Calculated properties

LAK on r²SCAN geometries gives 3C-SiC (space group F-43m) with 1.56% of the Si atoms replaced by Cd (7.6×10²⁰ cm⁻³) (periodic array of neutral dopants, at the undoped r2SCAN lattice, no spin-orbit coupling) (remark: not checked against measurements; the valence band edge is ill-defined) a computed E − E_VBM of the second-lowest minority-spin impurity band in the gap, band average of 0.82 eV, a computed E_bottom of the second-lowest minority-spin in-gap impurity band measured from the VBM of 0.73 eV, a computed maximum energy of the second-lowest minority-spin in-gap impurity band above the VBM of 0.91 eV, an electron occupancy of the next-to-lowest minority-spin impurity band in the gap of 4 %, a Cd character of the second-lowest minority-spin in-gap impurity band of 18 % and a fraction of the second-lowest minority-spin in-gap impurity band localized on the neighbors of Cd of 39 %.

HSE06 on r²SCAN geometries predicts that Ge-doped cubic BN (F-43m) with 1.56% of the N sites substituted (1.3×10²¹ cm⁻³) (periodic array of neutral dopants, at the undoped r2SCAN lattice, site symmetry 3m, no spin-orbit coupling) (remark: not checked against measurements; another form is close in energy, and other methods may prefer it) has a computed E − E_VBM of the second-lowest minority-spin impurity band in the gap, band average of 3.54 eV, a computed E_bottom of the second-lowest minority-spin in-gap impurity band measured from the VBM of 3.26 eV, a computed maximum energy of the second-lowest minority-spin in-gap impurity band above the VBM of 3.78 eV, an electron occupancy of the next-to-lowest minority-spin impurity band in the gap of 0.0 %, a Ge character of the second-lowest minority-spin in-gap impurity band of 36 % and a fraction of the second-lowest minority-spin in-gap impurity band localized on the neighbors of Ge of 30 %.